tin at the (21-31) twin interface in hexagonal close-packed ruthenium, solute in place of Ru, solute density per area 1.07 nm⁻²
functional: LAK + Landauer transport
remark: the same calculation in r2SCAN missed its lab check on pure metals' clean boundaries; may not be converged
RA_doped − RA_clean: 0.030 fΩ m²
resistance-area product: 0.809 fΩ m²
mean electron reflection probability: 55.1 %
Landauer conductance per unit area: 0.6818 ×10¹⁵ S/m²